crystal	case	theory	remark	result
Ru substituted for W at the coincidence interface of tetragonal WSi2(110) and the Si-terminated 3C-SiC(111) surface	one solute atom per 0.71 nm², matched at 4:9 surface cells, rotated by 0.2°, SiC strained by -1.7% and -2.5%	RPBE	not checked against measurements; an idealized interface, with no sites tried inside the SiC	segregation energy from a substitutional site in bulk WSi2 (negative if bound) (most stable site) -1.89 eV
Co substituting for W at the coincidence interface of tetragonal WSi2(110) with Ti-terminated TiN(111)	one solute atom per 0.71 nm², matched at 4:9 surface cells, rotated by 0.2°, TiN strained by 1.2% and 0.4%	DFT-r2SCAN	not checked against measurements; an idealized interface, with no sites tried inside the TiN	segregation energy from a substitutional site in bulk WSi2 (negative if bound) (most stable site) -2.04 eV
Ag on the W site at the (112)[1-10] symmetric tilt grain boundary in C11b WSi2	substituting on the most compressed W site, one solute atom per 0.82 nm²	DFT-r2SCAN	not checked against measurements	segregation energy from a substitutional site in bulk WSi2 (negative if bound) -0.53 eV